Simulation summary

Calculations on O_{i} in tetragonal Al2Cu (No. 140) (most stable site, O next to 4 Al) with r²SCAN yield a vibrational energy ħω of O in the fixed host (lowest of three modes) of 48 meV, a vibrational energy ħω of O in the fixed host (middle of three modes) of 55 meV and a vibrational energy ħω of O in the fixed host (highest of three modes) of 55 meV.
With r²SCAN, we obtain for wz-AlN:Mg,Si with 16.7% Mg and 16.7% Si as percentages of all cation sites ((0001) film at +1% biaxial strain, one quasi-random Al32Mg8Si8N48 cell) (remark: not checked against measurements) a lattice constant a of 3.151 Å and a lattice constant c of 4.960 Å.
With r2SCAN with HSE06 band edges + a polaron self-interaction correction, we obtain for Y_{Zr} in orthorhombic ZrHfO4 (No. 65) (remark: less sure for a partly filled d or f shell; the host's gap may be too narrow; this method missed its lab check) a transition level above valence band (0/-1) of 0.55 eV and a transition level below conduction band (0/-1) of 4.75 eV.
Calculations on Ru_4 on the (101) surface of α-cristobalite SiO2 bearing 4.9 F atoms per nm² (lowest form found, unreacted with the surface) with HSE06+D3(BJ)//r2SCAN+rVV10 (remark: the same calculation in r2SCAN+rVV10 missed its lab check; rests on an intact structure that is metastable against reacting with the surface) yield a binding energy per atom against isolated adatoms (positive if bound) of 2.06 eV, a binding energy per atom against free atoms (positive if bound) of 2.34 eV and an energy to split into adsorbed clusters of 2 and 2 atoms of 4.35 eV.
With HSE06 ΔSCF on r2SCAN geometries, we obtain for a Ga_{Si}-Al_{Si} pair in diamond cubic Si (No. 227) (charge 0, atom: Si with 3 Si at 2.34 to 2.37 Å and 1 Al at 2.40 Å, 2.4 Å from the defect) (remark: such values missed their lab check; one k-point can split like atoms by about 0.3 eV; the frozen core may make Si's shifts 10 to 20% too large) a core-level Si 2p binding-energy shift (relative to the perfect crystal) of -0.44 eV.
Calculations on the gas-phase reaction Hf(CH3O)3Cp + cyclo[NHSiH2NHSiH2] → Hf(cyclo[NSiH2NHSiH2])(CH3O)3 + CpH (second reactant: a molecular model of a silazane ring of two Si; surface modeled: silicon nitride) with r2SCAN-D4//ωB97X-D3(BJ) (remark: not checked against measurements; a structure keeps a stray imaginary mode) yield an activation enthalpy at 298 K (from separated reactants, singlet path) of 76.9 kJ/mol.
Calculations on Mn on Pt's site at the intrinsic stacking fault on (111) in cubic Pt (No. 225) with PBEsol on r2SCAN geometries (remark: not checked against measurements) yield a segregation energy (on the site nearest the fault plane, negative if bound) of 0.011 eV and a segregation energy (on the lowest site near the fault, negative if bound) of -0.037 eV.
Calculations on the 12 non-hydroxyl O atoms (those within 4 Å of the defect) at interstitial H (charge +1; as a hydroxyl; nearest metals Ga at 2.3 Å, Ga at 2.7 Å, In at 2.8 Å, Zn at 2.9 Å and In at 3.0 Å) in a-InGaZnO4 (cooling rate 3 K/ps) with r²SCAN (remark: not checked against measurements; a learned potential made the glass; includes a lasting rearrangement of the glass; without the cell's charged background, about 0.2 eV higher per unit of positive charge) yield a mean initial-state O 1s binding-energy shift (relative to the same atoms without the defect) of 0.07 eV.
Calculations on a Si dangling bond (backed by two Si and one O) with added H near the interface of HfO2/SiO2 on Si(001) (0.5 Å into the Si from interface 4, the lower (001) face of Si against SiO2) with r²SCAN (remark: one site in one model; a lower structure may be missing; the same calculation in HSE06 missed its lab check) yield a passivation reaction energy (negative if exothermic) exchanging atoms with H2 molecules (Fermi level at mid-gap of Si) of -1.32 eV.
Calculations on Cu_{In} in zinc-blende InP (in its lowest form at each charge) with r²SCAN yield a transition level above valence band (0/-1) of 0.19 eV, a pressure coefficient of the transition level's height above the valence band (0/-1) of -1 meV/GPa and a pressure coefficient of the transition level's depth below the conduction band (0/-1) of 86 meV/GPa. In the lab, InP (F-43m) shows a defect level above the valence band of 0.06 eV (for Cu, acceptor).
Calculations on t-phase HfO2 (P42/nmc) doped with 6.25% Nb (cation-site basis) and 3.12% N (anion-site basis) (stress-free, one quasi-random Hf30Nb2O62N2 cell) with LDA (remark: the same calculation in r2SCAN+rVV10 missed its lab check; the cell is held, and may deform if free; functionals disagree widely) yield a mean static permittivity (at fixed strain) of 55.7, a lowest principal static permittivity (at fixed strain) of 18.9, a middle principal static permittivity (at fixed strain) of 72.8 and a highest principal static permittivity (at fixed strain) of 75.3.
With r2SCAN ΔSCF, we obtain for As on Al's site in zinc-blende AlAs (F-43m) (charge +2, atom: Al with 4 As at 2.44 to 2.52 Å, 4.1 Å from the defect) (remark: such values missed their lab check, which had only other elements) a core-level Al 2p binding-energy shift (relative to the perfect crystal) of 0.64 eV, an initial-state part of the Al 2p shift (relative to the perfect crystal) of 0.66 eV and a final-state (screening) part of the Al 2p shift (relative to the perfect crystal) of -0.02 eV.